Calculated properties

1. layered hexagonal AlN co-doped with 16.7 cat% Zn and 16.7 cat% Zr, held flat, in-plane lattice fixed to that of wurtzite (0001) at +3% biaxial strain, one Al32Zn8Zr8N48 special quasirandom structure: HSE06 on r2SCAN+rVV10 geometries (remark: not checked against measurements) valence band offset (this phase's VBM minus the wurtzite film's, aligned on the anions) 0.72 eV, lowest unoccupied level with respect to that of the wurtzite film, using the anions for alignment -0.48 eV
2. Al0.75Sc0.25N:Hf with compensating cation vacancies, layered hexagonal with the layers fixed flat, cation-site fractions 6.25% Hf and 2.08% vacant, in-plane lattice fixed to that of wurtzite (0001) at -2% biaxial strain, one Al32Sc12Hf3N48 special quasirandom structure: HSE06 on r2SCAN+rVV10 geometries (remark: not checked against measurements) valence band offset (this phase's VBM minus the wurtzite film's, aligned on the anions) 0.57 eV, lowest unoccupied level with respect to that of the wurtzite film, using the anions for alignment -0.25 eV